Task: estimate the r2SCAN+U result for the lithium iron oxide Li5Fe2O7 in C2/c.
Answer: density 3.69 g/cm³

Task: estimate the DFT (PBE) result for the calcium titanium hydride CaTiH3 in Pm-3m.
Answer: density 2.74 g/cm³, energy above competing phases 121 meV/atom and cohesive energy 3.17 eV/atom

Q: What does r2SCAN meta-GGA give for the lithium gallium aluminum oxide Li2GaAlO4 in C2/m?
A: The density is 4.31 g/cm³, the energy above competing phases is 29 meV/atom and the cohesive energy is 5.18 eV/atom.

Task: estimate the DFT (PBE) result for the manganese cobalt silicide Mn3Co2Si3 in Pn-3m.
Answer: density 7.01 g/cm³, energy above competing phases 36 meV/atom, cohesive energy 4.85 eV/atom and states at Fermi level 0.20 per eV per atom

Task: estimate the r2SCAN meta-GGA result for LuRe2 in Fd-3m.
Answer: density 16.89 g/cm³, energy above competing phases 33 meV/atom, cohesive energy 6.78 eV/atom and states at Fermi level 0.66 per eV per atom

Task: estimate the DFT (PBE) result for Li3Si in P2/m.
Answer: density 1.40 g/cm³, energy above competing phases 5 meV/atom, cohesive energy 2.60 eV/atom and states at Fermi level 0.15 per eV per atom

Task: estimate the r2SCAN+rVV10 result for the manganese iron selenide MnFe2Se4 in I-42m.
Answer: density 4.87 g/cm³ and cohesive energy 3.91 eV/atom

Q: What does r2SCAN+rVV10 give for F6 H2 Li1 Mn1 in P-1?
A: The density is 3.17 g/cm³ and the cohesive energy is 3.97 eV/atom.